Computed values

Calculations on CrGaSe3 (Cmc21, orthorhombic) with HSE06 hybrid DFT (remark: doubtful: the run may have ended in a false, metastable or unconverged electronic or spin state) yield a calculated band gap of 1.14 eV.

With DFT (PBEsol), we obtain for Ir5In3 (Cmmm, orthorhombic) a density of states within about 0.4 eV of the Fermi level of 0.921 states/eV per atom, a shear modulus (Hill average) of 83.53 GPa, a Young's modulus (Hill average) of 223.8 GPa and a Poisson's ratio (Hill average) of 0.340.

Calculations on In6TaVO8 (Pmm2, orthorhombic) with HSE06 hybrid DFT yield a volume of 19.9 Å³/atom.

Calculations on a 2D sheet of FeWO4Cl (P4/nmm, tetragonal) (2-layer stack) with r²SCAN+rVV10 (remark: not the ground state) yield a mean distance to the nearest neighbour of 1.856 Å, a height between the outermost atoms of 12.79 Å and a mean spacing of the layers of 5.384 Å.

Calculations on the (101) surface of VMo2B2 (P4/mbm, tetragonal) (6.9 Å thick) with r2SCAN meta-GGA yield a mean distance to the nearest neighbour of 2.086 Å, a distance between the film's outermost nuclei of 6.110 Å and a shortest distance between two atoms of 1.766 Å.

With HSE06 hybrid DFT, we obtain for the (100) surface of BPSe4 (I-4, tetragonal) (5.6 Å thick) a surface energy of 0.26 J/m2.

With DFT (PBEsol), we obtain for In substituting for Ga in LaPd2Ga (R-3m) (1 in 8) a density of states within about 0.4 eV of the Fermi level of 0.545 states/eV per atom.

With AM05, we obtain for Sr2Te3Se3 (Cm, monoclinic) a hole mass (harmonic mean over directions) of 0.485 m_e and an energy of mixing from SrTe3 and SrSe3 in the P-421m structure of -57.74 meV/atom.

Calculations on Ge6Se5S (Imm2, orthorhombic) with rev-vdW-DF2 yield a formation energy of -0.19 eV/atom.

Calculations on a neutral O vacancy (site 2 of 2) in Sc2CoSnO6 (R3, rhombohedral) (simulation box of 40 atoms) with DFT (PBEsol) yield a net spin moment of the cell of 12 μB and a largest spin moment on one atom of 2.522 μB.

With PBEsol+DMFT, we obtain for LaCuO3 (R-3c, rhombohedral) a largest lasting moment of a d shell in the paramagnet of 0.100 μB and a largest instantaneous moment of a d shell of 0.941 μB.

Calculations on the (100) surface of Mg2IrSi2 (P4/mbm) (6.2 Å film) with MS1 yield a calculated band gap of 0.00 eV.

With r²SCAN+rVV10, we obtain for Co substituting for Ge (site 1 of 2) in Ge3N4 (P31c) (1 in 12) (remark: doubtful: it includes the strain energy of another functional's geometry) a substitution energy of 3.09 eV.

With HISS, we obtain for a neutral Zr vacancy (site 1 of 3) in Hf3Zr3C2N4 (P3m1, trigonal) (simulation box of 36 atoms) a density of states within about 0.4 eV of the Fermi level of 0.201 states/eV per atom.

Calculations on the (110) surface of NbO-type WN (3.9 Å thick) with DFT (PBEsol) yield a density of states within about 0.2 eV of the Fermi level of 0.796 states/eV per atom.

Calculations on ScBr2I (C2/m) with r²SCAN+D3(BJ) yield a hole mass (harmonic mean over directions) of 0.750 m_e.

Calculations on a 2D sheet of Sn2S3Se (C2/m, monoclinic) (1 ML) with TASK yield an ionization potential of 6.71 eV.

With OFR2, we obtain for a neutral Sn vacancy (site 3 of 4) in Y3Sn7 (Cmmm) (30-atom cell) a density of states within about 0.4 eV of the Fermi level of 0.406 states/eV per atom.

Calculations on a neutral Zn antisite on the Mg site in Ca2Mg3Zn (R-3m, rhombohedral) (simulation box of 24 atoms) with HSE06 hybrid DFT yield a density of states within about 0.4 eV of the Fermi level of 0.528 states/eV per atom.

Calculations on Hg substituting for Al (3-fold site) in IrAl3 (P63/mmc) (16.7% Hg) with r2SCAN meta-GGA yield a lattice constant a of 4.425 Å, a lattice constant c of 7.725 Å, a mean distance from the doped site to its 3 nearest neighbours of 2.554 Å and a change in volume per atom of 7.075 %.

With HSE06 hybrid DFT, we obtain for a neutral S vacancy in Y6SiTe3S2 (C2/m, monoclinic) (36-atom host supercell, chemical potentials taken from the elemental phases) (remark: doubtful: it includes the strain energy of another functional's geometry) a formation energy of 4.91 eV.

With r2SCAN meta-GGA, we obtain for a neutral N interstitial in SrMg3Ag2 (P6/mmm, hexagonal) (36-atom host supercell, chemical potentials taken from the elemental phases) a formation energy of -0.86 eV.

Calculations on the (11-20) surface of AuCuF6 (R-3) (10.6 Å film) with HSE06 hybrid DFT (remark: doubtful) yield an electron affinity of 8.55 eV.

With r2SCAN meta-GGA, we obtain for the (11-20) surface of ZrCuGa (P-6m2) (8.3 Å film) (remark: doubtful: the cells may differ in a second way, such as a distortion that only some of them made, so their differences needn't come from the stated change) a work function of 4.36 eV.